DFT results

aqueous half-reaction [MoOF4(H2O)]⁻ + e⁻ ⇌ [MoF4(OH)2]²⁻
functional: ωB97M-V/SMD//B3LYP-D4 with no outer waters and a literature proton hydration energy
remark: this method missed its lab check; the method's mean absolute error on like measurements is 0.49 V
standard half-cell reduction potential versus SHE: -0.68 V